[BLYP] Mg2MnSe3 (space group Cm), neutral Mn vacancy, 30-atom cell, from the pure elements (remark: not the ground state; doubtful: it includes the strain energy of another functional's geometry): energy of formation = 2.4 eV
[rVV10] SnHfS3Te (space group No. 156), antimony-for-sulfur substitution (Sb_S) (site 2 of 3), site fraction 1/12 (remark: doubtful): density of states within about 0.4 eV of the Fermi energy = 0.388 states/eV per atom